Cu1 O4 Pt1 Zn1 [Imma] | r2SCAN | vibrational Helmholtz free energy at 50 K: 67 meV/atom | vibrational Helmholtz free energy at 100 K: 66 meV/atom | vibrational Helmholtz free energy at 200 K: 57 meV/atom | vibrational Helmholtz free energy at 298 K: 41 meV/atom | vibrational Helmholtz free energy at 600 K: -44 meV/atom | vibrational Helmholtz free energy at 1000 K: -212 meV/atom